compound & system & method & remark & lowest deposition temperature within the ALD window, scanned from 50 to 400 °C [°C] \\
\hline
thermal ALD of Ru on Ru(10-15) from Ru(EtCp)2, then O2 & doses: 10 Pa for 2 s then 100 Pa for 10 s, with 5 s purges & a mean-field microkinetic model on optB88-vdW//rev-vdW-DF2 (worse than guessing on published processes) & this model missed its lab check; every site acts as a step edge in the model; the precursor already loosens a ligand as it lands; the model has no sink for the precursor's carbon, so any that stays limits growth; saturation is unsure, as dense layers rebuild the surface & 200 \\
thermal ALD of Ir on Ir(111) from Ir(MeCp)(chd), then CH3CH2I, then H2 & doses: 10 Pa for 2 s then 100 Pa for 10 s then 100 Pa for 10 s, with 5 s purges, chd: 1,3-cyclohexadiene & a mean-field microkinetic model on r2SCAN+rVV10//rev-vdW-DF2 (worse than guessing on published processes) & this model missed its lab check; the model has no sink for the precursor's carbon, so any that stays limits growth & 350 \\
thermal ALD of Rh on Rh(111) from Rh(acac)(cod), then O2, then CH3OH & doses: 10 Pa for 2 s then 100 Pa for 10 s then 100 Pa for 10 s, with 5 s purges, acac: acetylacetonate, cod: 1,5-cyclooctadiene & a mean-field microkinetic model on optB88-vdW//rev-vdW-DF2 (worse than guessing on published processes) & this model missed its lab check; the model has no sink for the precursor's carbon, so any that stays limits growth & 175 \\